DFT results

According to r2SCAN-L, neutral platinum on the niobium site (Pt_{Nb}) in Nb6PtAl (space group #200) (periodic cell with 32 atoms) has an average DOS within approximately ±0.4 eV of the Fermi level of 1.061 states/eV per atom.
At the LDA (VWN) level, Pt5GaBi (space group #123) shows an average DOS within approximately ±0.4 eV of the Fermi level of 0.438 states/eV per atom.
At the LDA level, Sr2MoAlO6 (space group #225) shows an average DOS within approximately ±0.4 eV of the Fermi level of 0.408 states/eV per atom, a spin polarization near EF of 25.23 % and a largest atomic spin magnetic moment of 0.511 μ_B.
According to HSEsol, Mg6InGa5 (space group #12) has an average DOS within approximately ±0.4 eV of the Fermi level of 0.295 states/eV per atom.
At the r2SCAN level, MnFeGe (space group #63) (remark: doubtful: this method may have relaxed the cell to another structure than the given one) shows an average DOS within approximately ±0.4 eV of the Fermi level of 0.484 states/eV per atom, a spin polarization near EF of -10.91 % and a largest atomic spin magnetic moment of 3.484 μ_B.
At the vdW-DF-cx level, a cobalt-on-iron substitution (Co_{Fe}) in FeIrO4 (space group #109) (1 in every 4 substituted) shows an average DOS within approximately ±0.4 eV of the Fermi level of 0.539 states/eV per atom, a spin polarization near EF of -2.28 %, a net spin magnetic moment per cell of 1.225 μ_B and a largest atomic spin magnetic moment of 1.079 μ_B.
At the HSE06 level, Hf3C2Si (space group P63/mmc) shows an average DOS within approximately ±0.4 eV of the Fermi level of 0.233 states/eV per atom, a modulus of rigidity (Hill average) of 139.3 GPa, an aggregate Young's modulus Y (VRH) of 336.0 GPa, a single-crystal elastic constant C11 of 365.8 GPa, a single-crystal elastic constant C12 of 98.43 GPa and a single-crystal elastic constant C13 of 107.7 GPa.
According to TM, Te substituting for Se (site 2 of 2) in Y8CuSe7 (space group I4/mmm) (1 in 14) has an average DOS within approximately ±0.4 eV of the Fermi level of 0.475 states/eV per atom.
At the HSE06 level, Ag3SnSe3 (space group #148) (remark: doubtful: the cell's symmetry or starting geometry may have kept it from a lower structure) shows an average DOS within approximately ±0.4 eV of the Fermi level of 0.274 states/eV per atom.
At the PBEsol level, Zr2Pd4ZnAl (space group P-3m1) shows an average DOS within approximately ±0.4 eV of the Fermi level of 0.583 states/eV per atom.
At the r2SCAN level, a neutral Ta vacancy (next to 8 Rh and 4 Ta) in Ta3IrRh2 (space group P4/mmm) (24-atom cell) shows an average DOS within approximately ±0.4 eV of the Fermi level of 0.694 states/eV per atom.
According to N12, Pb substituting for Al (next to 6 Al, 4 Ni and 4 Ru) in RuRhNiAl3 (space group P4mm) (16.7% Pb) has an average DOS within approximately ±0.4 eV of the Fermi level of 0.403 states/eV per atom.
At the r2SCAN+D3(BJ) level, a zinc-on-gallium substitution (Zn_{Ga}) (3-fold site) in GaB3N2P2 (space group #8) (1 in every 4 substituted) shows an average DOS within approximately ±0.4 eV of the Fermi level of 0.035 states/eV per atom.
According to r2SCAN+D3(BJ), a niobium-on-tantalum substitution (Nb_{Ta}) (next to 6 S) in TaWS3Se (space group #1) (1 in every 4 substituted) has an average DOS within approximately ±0.4 eV of the Fermi level of 0.422 states/eV per atom.
At the BEEF-vdW level, ZrSc7Pt4Zn2 (space group #166) (pair in the far arrangement) shows an average DOS within approximately ±0.4 eV of the Fermi level of 0.830 states/eV per atom.
According to optPBE-vdW, Hf4C2SbTe (space group #187) has an average DOS within approximately ±0.4 eV of the Fermi level of 0.344 states/eV per atom.
At the WC level, Zn substituting for Pt in Pt3Cu4 (space group R3) (16.7% Zn) shows an average DOS within approximately ±0.4 eV of the Fermi level of 0.448 states/eV per atom.
At the PBEsol level, a manganese-on-iron substitution (Mn_{Fe}) in Fe4Co5 (space group #139) (1 in every 12 substituted) shows an average DOS within approximately ±0.4 eV of the Fermi level of 0.932 states/eV per atom, a spin polarization near EF of -53.99 %, a net spin magnetic moment per cell of 57.6 μ_B and a largest atomic spin magnetic moment of 2.798 μ_B.
According to LDA, a neutral magnesium vacancy (V_{Mg}) (20-fold site) in Mg3Ag2Al7 (space group #166) (periodic cell with 48 atoms) has an average DOS within approximately ±0.4 eV of the Fermi level of 0.344 states/eV per atom.
According to HSE06, neutral scandium on the platinum site (Sc_{Pt}) in CaScPt2Ga2 (space group #164) (periodic cell with 36 atoms) has an average DOS within approximately ±0.4 eV of the Fermi level of 0.471 states/eV per atom.
According to SCAN, RuRh7 (space group Fm-3m) has an average DOS within approximately ±0.4 eV of the Fermi level of 1.238 states/eV per atom.
At the HSE06 level, CaLaBi6 (space group #123) shows an average DOS within approximately ±0.4 eV of the Fermi level of 0.487 states/eV per atom.
At the r2SCAN level, a gallium-on-zinc substitution (Ga_{Zn}) (12-fold site) in Hf3Zn3N (space group #227) (1 in every 12 substituted) shows an average DOS within approximately ±0.4 eV of the Fermi level of 0.541 states/eV per atom.
According to vdW-DF2, a neutral Zn-on-Ni antisite in SrCaNiZn (space group R3m) (28-atom cell) has an average DOS within approximately ±0.4 eV of the Fermi level of 0.713 states/eV per atom.